First-principles data

r2SCAN run on a-InGaZnO₄, O atom (bonded to 2 In, 1 Ga and 1 Zn; 2.95 Å from the defect) at an O vacancy holding one H (charge +1; as H on metal; the missing O was bonded to 1 In, 1 Ga and 1 Zn; nearest metals Ga at 1.7 Å, Zn at 2.1 Å, In at 2.3 Å, Zn at 2.8 Å and Zn at 3.0 Å) (remark: such values missed their lab check; a learned potential made the glass) finished: C_Q (e²qQ/h) of ¹⁷O = 3.40 MHz, quadrupolar asymmetry = 0.88